Calculated properties

Task: estimate the r²SCAN+U result for Co3CsO6 (space group C2, monoclinic).
Answer: net magnetization 0.00 μB per atom

Q: What does HSEsol give for LiRb2As7 (space group Cm, monoclinic)?
A: The calculated bandgap is 2.16 eV.